DFT results

a polar o-phase (Pca21) Hf0.5Zr0.5O2 (111) layer between two grounded Ir (111) contacts (6 cation planes thick, ordered alloy, fcc Ir strained to fit the film, abrupt single-domain model, polarization counted from cubic fluorite, with 1/2 O removed and 1/2 F added for each outermost cation at its top interface) was studied in TASK on r2SCAN+rVV10 geometries (remark: not checked against measurements; such voltages were far off in lab checks, mostly with the wrong sign), where its built-in potential at zero displacement field (top minus bottom electron barrier) equals -0.24 V.
Within r2SCAN on r2SCAN+rVV10 geometries, an O atom (in ClMoO2; bonded to Mo, and to Co of the surface) of the adsorbed product of the step MoO2Cl2 → MoO2Cl* + Cl* on bare Co(0001) (coverage 1.19 per nm²) (remark: the product may have lower forms) is found to have a ground-state Bader charge of O of -0.91 e, a Bader atomic charge q(O) in the core-hole final state, hole charge counted of -0.65 e and an extra electrons in the adsorbate's Bader volumes with the core hole relative to the ground state (overestimate of charge transfer) of 0.85.
Cr diffusion along the (10-12)[1-210] symmetric tilt grain boundary in hcp Ru was studied in RPBE (remark: the same calculation in r2SCAN missed its lab check), where its vacancy-mediated migration barrier of substitutional Cr on Ru sites along [1-210], as an Cr–vacancy pair equals 2.39 eV, its vacancy-mediated migration barrier of substitutional Cr on Ru sites along [10-1-1], as an Cr–vacancy pair equals 2.36 eV and its migration energy of the Cr interstitial or interstitialcy along [1-210] equals 0.59 eV.
A pair made of Y replacing Zr and interstitial H (Y_Zr–H_i) in monoclinic ZrO2 (in its lowest form at each charge) was studied in DFT (r2SCAN) (remark: not checked against measurements), where its lowest principal value of the force dipole tensor at defect charge q = 0 (positive when it dilates the crystal) equals 4.2 eV, its second-largest principal component of the elastic dipole tensor for charge state 0 (positive if the defect expands the lattice) equals 8.4 eV and its largest eigenvalue of the defect force-dipole tensor at charge 0 (positive when the defect expands the lattice) equals 13.2 eV.
cubic NaCl (No. 225) (in tension along [110], other stresses relaxed) was studied in DFT-PBEsol (remark: past the first instability in r2SCAN), where its true stress at 22.5% tensile strain equals 4.90 GPa, its true stress at 25% tensile strain equals 5.08 GPa, its true stress at 27.5% tensile strain equals 5.18 GPa, its true stress at 30% tensile strain equals 5.23 GPa, its true stress at 32.5% tensile strain equals 5.23 GPa and its true stress at 35% tensile strain equals 5.18 GPa.
the gas-phase ligand exchange Ir(acac)(cod) + AlCl3 → Ir(cod)Cl + Al(acac)Cl2 (acac: acetylacetonate, cod: 1,5-cyclooctadiene) was studied in ωB97M-V//ωB97X-D3(BJ), where its Eckart tunneling correction factor for the highest transition state at 100 °C equals 1, its Eckart tunneling correction factor for the highest transition state at 200 °C equals 1, its Eckart tunneling correction factor for the highest transition state at 300 °C equals 1 and its Eckart tunneling correction factor for the highest transition state at 400 °C equals 1.
the reaction Al(N(CH3)2)2I* → Al(N(CH3)2)I* + N(CH3)2* on Al-terminated D023-ZrAl3(110) was studied in rev-vdW-DF2 (remark: this method puts whole depositions too far uphill), where its reaction energy relative to isolated adsorbed species, without coadsorbate interactions equals -0.39 eV.
A Ga atom (bonded to 4 O; 3.54 Å from the defect) at an O vacancy holding one H (charge -1; as H on metal; the missing O was bonded to 2 In and 2 Zn; nearest metals Zn at 1.8 Å, Zn at 1.9 Å, In at 2.4 Å, In at 3.1 Å and Zn at 3.5 Å) in amorphous In-Ga-Zn oxide (In:Ga:Zn = 2:1:3) was studied in LAK on r2SCAN geometries (remark: such values missed their lab check; a learned potential made the glass; the structure isn't a minimum in HSE06; it may ionize in a larger cell; metals trap two of the electrons, and in HSE06 such forms are almost never as stable as charge +1), where its ⁷¹Ga quadrupolar coupling constant C_Q equals 8.5 MHz.
Within r2SCAN+rVV10, HfCp(NMe2)3 adsorbed on bare wurtzite ZnO(10-10) (coverage 0.54 per nm², intact) (remark: not checked against measurements; partly dissociated, with a bond stretched by over 18%) is found to have an adsorption energy (negative if bound) of -3.02 eV.
Within optB88-vdW on rev-vdW-DF2 geometries, an ordered monolayer of the carboxylic acid C12H24O2 (R-COOH → RCOO* + ½ H2, R = undecyl) on bare Ta(110) surface (5.21 molecules per nm², 2 per cell) (remark: this kind of calculation missed its lab check; such changes were mostly too negative; noisy by about 0.05 eV; a carboxylate has bent over, and binds through its carbon too) is found to have a change in work function after coating (Δφ) of -1.21 eV.
Within r2SCAN+rVV10, W on Al's site in GaAlSb2 (P-4m2) (an ordered alloy) (remark: this charge state isn't settled) is found to have a Bader charge of the W atom in charge state 0 of 0.49 e.
Within DFT (r2SCAN), Mn substituting for Si at the coincidence interface of C54 TiSi2(001) with Ru(0001) (one solute atom per 0.79 nm², matched at 1:3 surface cells, rotated by 29.9°, Ru strained by 2% and 1.4%, with a the shortest axis and c the longest) (remark: not checked against measurements; an idealized interface, with no sites tried inside the Ru; the conductor would break within itself first) is found to have a free-surface segregation energy from a substitutional site in bulk TiSi2 (negative if bound), solute on the TiSi2 fracture surface of -1.63 eV.
A Zn atom (bonded to 5 O; to 4 O without the defect; 3.70 Å from the defect) at an O vacancy with one H 3.9 Å away (charge -1; as H on metal; the missing O was bonded to 1 In and 2 Ga; the metals nearest to the vacant site are In at 1.4 Å, Ga at 1.7 Å, Zn at 2.2 Å, Ga at 2.8 Å and Zn at 3.6 Å) in non-crystalline In–Ga–Zn oxide with [In]:[Ga]:[Zn] = 1:2:1 was studied in DFT (r2SCAN) (remark: not checked against measurements; a learned potential made the glass; metals trap two of the electrons, and in HSE06 such forms are almost never as stable as charge +1; without the cell's charged background, about 0.2 eV higher per unit of positive charge; with the core hole its sign may differ), where its Zn 1s binding energy shift without final-state effects, relative to the Zn average in the defect-free film equals -0.28 eV and its Zn 1s binding energy shift in the initial-state approximation, relative to the same atom without the defect equals -0.22 eV.
Within ωB97M-V/SMD//B3LYP-D4, the aqueous cleavage of the Si-P bond of SiH2(OH)-PH2 (a cluster model of phosphorus-doped silicon) by F⁻ with NH4⁺ (3 further explicit waters, etchant at 1 mol/L, its parts already together, associative path) (remark: this method missed its lab check) is found to have a ΔG‡ at 25 °C (maximum rise in G from the reactants or any prior minimum) of 43.1 kJ mol⁻¹ and a log10(k_Eyring/s⁻¹) per bond at 25 °C with 1 mol/L pre-associated etchant of 5.2.
N-substituted 2H-WS2 (P63/mmc, 1% of S replaced, N_N = 3.7×10²⁰ cm⁻³) (bulk layered crystal, periodic array of neutral dopants, at the undoped r2SCAN+rVV10 lattice, no spin-orbit coupling) was studied in r2SCAN on r2SCAN+rVV10 geometries (remark: the same calculation in HSE06 missed its lab check), where its calculated Eg(doped) − Eg(undoped), taken between host-like band edges equals -0.073 eV.
the reaction CH3CH2OH* → CH3CH2O* + H* on Ir(111) precovered with 7.8 CO per nm² (1.03 nm² cell) was studied in harmonic transition-state theory on r2SCAN+rVV10//rev-vdW-DF2 (remark: the same calculation in rev-vdW-DF2 missed its lab check on clean surfaces' barriers; the layer rearranges into a higher form than its reference, and a lower one may exist), where its log₁₀ of the forward rate constant kf (s⁻¹) at 200 °C equals 6.0, its log₁₀ of the forward rate constant kf (s⁻¹) at 300 °C equals 7.1, its log₁₀ of the forward rate constant kf (s⁻¹) at 400 °C equals 7.9 and its log₁₀(k_−1/s⁻¹), reverse step, per site with θ = 1 for each reacting adsorbate, T = 300 °C equals 8.0.